Computed values

* Au3PdCu4Sn4 (Amm2): DFT-PBEsol electronic density of states near the Fermi level (within about 0.4 eV) 0.301 states/eV per atom
* ordered Sc0.75In0.25N (R-3m), +1.6% uniaxial strain parallel to [0001]: DFT-PBEsol volume per atom 11.7 A^3/atom
* ordered Mg0.5Cd0.5Se (R3m), at 4.5 gigapascals: PBE0@PBE theoretical E_g (direct) 3.128 eV
* macedonite (lead titanate): DFT-PBEsol ΔH_f -2.42 eV per atom; vs observed: formation enthalpy -286.5 kcal/mol (distorted CaTiO3 type, 298 K)
* Li4CaMgSi2 (R3m), +1% (0001) biaxial strain: DFT-PBEsol electronic density of states near the Fermi level (within about 0.2 eV) 0.105 states/eV per atom, E(ε) − E(0) 0.066 meV/atom, mean in-plane stress σ_∥ (positive = tensile) -0.042 GPa
* RbH2PO3Te (Cm): MACE-MPA-0 (machine-learned potential) Hill-averaged shear modulus G_H 8.59 GPa, VRH-averaged elastic modulus E 22.23 GPa, Poisson's ratio (Hill) 0.293, longitudinal sound velocity v_l (polycrystalline) 3.030 km s⁻¹, polycrystalline transverse sound velocity 1.639 km s⁻¹, θ_D^el 203.8 K
* CuAu-ordered Ga2AsSb (P-4m2): PET-OMAD-S (machine-learned potential) elastic modulus C44 43.41 GPa, Poisson's ratio (Hill) 0.247, empirically estimated Vickers hardness 4.941 GPa, longitudinal sound velocity v_l (polycrystalline) 4.221 km s⁻¹, polycrystalline transverse sound velocity 2.447 km s⁻¹, θ_D^el 274.6 K
* NiAgAl3 (P3m1), +3.6% equibiaxial strain in (0001), other strain components zero: EAM (force field) (remark: doubtful: it relaxed to a cell whose proportions differ from the given one's by over 8%) E(ε) − E(0) 19.57 meV/atom, mean in-plane stress σ_∥ (positive = tensile) 4.461 GPa
* SnNbGe2 (P3m1): PBE+SOC electronic density of states near the Fermi level (within about 0.2 eV) 0.729 states/eV per atom, mean magnitude of the group velocity on the Fermi surface 2.821 10⁵ m/s
* KNaLi2Se2 (P4mm), +1% (001) biaxial strain: DFT-PBE lowest optical phonon frequency at Γ (imaginary shown as negative) 81.26 cm^-1, one-third of the trace of the high-frequency dielectric tensor 4.319, n_avg (long-wavelength limit, mean over directions) 2.078, Δn (n_e − n_o) -0.036
* ScBP2 (C2/m), cell parameters taken from AlBP2: DFT-PBEsol electronic density of states near the Fermi level (within about 0.2 eV) 0.315 states/eV per atom
* Ta3W2Cr3N4 (P4mm): DFT-PBE electronic density of states near the Fermi level (within about 0.4 eV) 0.383 states/eV per atom
* Mn4GeP8 (I41/a): DFT-PBE total magnetic moment per atom 0.32 Bohr magnetons per atom
* ordered W0.5Mo0.5 (R-3m), cell parameters taken from NbMo: DFT-PBE electronic density of states near the Fermi level (within about 0.2 eV) 0.771 states/eV per atom
* Sc3Al2BN6 (P3m1): DFT-PBEsol theoretical band gap 2.64 eV
* NbWS3Se (P3m1), +2.4% equibiaxial strain in (0001), other strain components zero: GFN1-xTB (tight binding) E(ε) − E(0) 11.28 meV/atom, mean in-plane stress σ_∥ (positive = tensile) 4.078 GPa
* SnGe2 (C2/m): revPBE electronic density of states near the Fermi level (within about 0.2 eV) 0.037 states/eV per atom
* ordered Mg0.5Zn0.5Te (R3m): DFT-PBEsol (remark: without LO-TO splitting) maximum zone-center phonon frequency (no LO-TO splitting) 286 cm^-1
* Sr2ZrHfO6 (P4/mbm): DFT-PBE energy relative to the I4/m ordering 0.141 meV/atom
* WSnS4 (P-6m2): optB88-vdW (remark: without LO-TO splitting) maximum zone-center phonon frequency (no LO-TO splitting) 399 cm^-1
* SrBaTi2O6 (P4/mmm): rigid-ion Morse (force field) bulk modulus B 165 GPa
* Cs2NaCl3 (P-3m1): LAK volume per atom 34.2 A^3/atom
* NaAg2Br2I (P3m1): DFT-PBEsol (remark: doubtful) one-third of the trace of the high-frequency dielectric tensor 5.199
* wurtzite aluminum antimonide (P63mc), +2.25% (0001) biaxial strain: MS2 theoretical E_g (direct) 1.067 eV; vs observed: unstrained AlSb (zincblende, F-43m): smallest direct gap 2.22 eV (298 K, electroreflectance)